{"compound": "Cd1 Cu1 Rb1 S2", "space_group": "Cmme, no. 67", "method": "r2SCAN+rVV10 shifted to the HSE06 gap", "E_onset (direct absorption, α = 1/μm) [eV]": 3.74, "theoretical onset energy in excess of the band gap Eg [eV]": 0.67, "E_onset (direct absorption, α = 10/μm) [eV]": 4.16, "direct contribution to the absorption coefficient at 589 nm [per μm]": 0.00, "theoretical maximum power conversion efficiency of a 0.5 μm thick solar cell from direct absorption [%]": 0.5}
{"compound": "Y4InGe3", "space_group": "Pmm2", "method": "r²SCAN", "atomic volume [A^3/atom]": 24.1}